Simulation summary

With vdW-DF-C09, we obtain for TlLiCu2Br4 (space group I222, No. 23) a computed smallest direct gap of 2.642 eV.

Calculations on t-lanthanum vanadate with r²SCAN yield a computed smallest direct gap of 3.436 eV.